When ordered Ge$_{0.5}$Si$_{0.5}$C (No. 115) (temperature: 300) is calculated with r2SCAN+rVV10, the max. principal κ$_{L}$ (300 K, BTE, r2SCAN) is 259.76 W/m-K, the Tr(κ$_{L}$)/3 of the isotopically pure material at 300 K (BTE, r2SCAN functional) is 371.24 W/m-K, the 4ph scattering rate Γ$_{4ph}$ normalised by the total rate for heat-carrying modes at 300 K (BTE with r2SCAN force constants) is 1.0 %, the phonon mean free path at which the normalized cumulative κ$_{L}$ reaches 0.5 (BTE with r2SCAN, T = 300 K) is 709.0 nm, the phononic thermal conductivity κ$_{ph}$ parallel to the crystallographic a axis at 300 K from the BTE at the r2SCAN level is 259.76 W/m-K and the κ$_{L}$ along b at 300 K (r2SCAN, phonon BTE) is 259.76 W/m-K.
We ran r2SCAN on V$_{2}$Ti (No. 191) and found that its average volume per atom is 14.7 A^3/atom.
When ZrPbS$_{3}$ (No. 62) (temperature: 600, bands: hse06, carriers: electrons, doping: 19) is calculated with phonons at Γ and the response to a field (r2SCAN+rVV10), the static relative permittivity supplied to AMSET is 68.7 and the effective polar optical phonon energy is 35 meV.
We ran perturbation theory (r2SCAN) on Au$_{2}$S (No. 224) (temperature: 600, bands: hse06, carriers: holes, doping: 19) and found that its high-frequency dielectric constant used as input to AMSET is 6.9.
We ran Boltzmann equation in r2SCAN on LiGaGe2N4 (Pc) and found that its wave-like tunneling fraction of the lattice thermal conductivity at 300 K from the Boltzmann transport equation with r2SCAN is 0.21 %, its lattice thermal conductivity anisotropy ratio κ$_{max}$/κ$_{min}$ at 300 K (BTE, r2SCAN) is 1.12, its worst-direction phonon thermal conductivity k$_{ph}$ at 300 K (Boltzmann transport, r2SCAN) is 61.65 W/m-K, its ⟨Γ/ω⟩ (phonon BTE, r2SCAN, 300 K) is 0.34 % and its average κ$_{L}$ (r2SCAN, 300 K) is 64.5 W/m-K.
We ran r2SCAN on SnMo$_{2}$Ta (No. 131) and found that its net magnetization is 0.00 Bohr magnetons per atom.
We ran r2SCANh on Zn$_{3}$TeS$_{2}$ (No. 9) and found that its ion-clamped dielectric constant is 6.01, its frequency of the lowest Γ-point optical mode is 59 1/cm and its highest Γ-point phonon frequency including LO–TO splitting is 335 1/cm.
We ran r2SCAN on the ZnCu$_{2}$SiTeS$_{3}$(110) surface (No. 8) and found that its surface energy γ is 0.44 J m⁻².
When SnNb$_{6}$As (No. 210) is calculated with r2SCAN+rVV10, the calculated band gap E$_{g}$ is 0.00 eV.
When LaNi5Ge2 (Immm) is calculated with r2SCAN, the net magnetization is 0.00 Bohr magnetons per atom.
When ZnPd$_{5}$S (No. 123) is calculated with r2SCAN, the net magnetization is 0.00 Bohr magnetons per atom.
When MgLi$_{2}$B$_{4}$ (No. 166) (spin-orbit: if heavy) is calculated with isotropic Eliashberg theory in r2SCAN, the isotropic Eliashberg T$_{c}$ is 8.8 K.
We ran PBEsol, with HSE06's band energies on MgHfN2 (R-3m) (carriers: holes) and found that its hole mobility along the highest-mobility axis (full matrix elements) is 130 cm²/Vs, its basal-plane hole mobility (tetragonal, trigonal or hexagonal crystal) is 130 cm²/Vs, its μ$_{h}$ along c (tetragonal, trigonal or hexagonal) is 53 cm²/Vs, its hole weighted mobility μ$_{w}$ (mobility × DOS mass^(3/2)) is 76 cm²/Vs, its momentum relaxation time τ$_{m}$ for holes is 46 fs and its p-type Seebeck coefficient magnitude predicted by that model for 10¹⁸ carriers/cm³ is 450 uV/K.
When BiSb$_{3}$Te$_{6}$ (No. 166) is calculated with optB86b-vdW, the crystal density is 6.72 g/cm3, the decomposition energy ΔE$_{d}$ (compound minus competing phases) is -3 meV atom⁻¹ and the electronic density of states at the Fermi level N(E$_{F}$) is 0.00 per eV per atom.
When CrGeAsO$_{6}$ (No. 102) is calculated with r2SCAN+U, the formation energy per atom is -1.85 eV/atom.
We ran r2SCAN+U on MoO$_{3}$ (No. 193) (non-spin-polarized) and found that its formation energy per atom is -1.88 eV/atom. Experiment gives MoO3 (orthorhombic, Pnma) a formation enthalpy of -745.17 kJ/mol, or -1.9308 eV/atom (298.15 K, combustion calorimetry).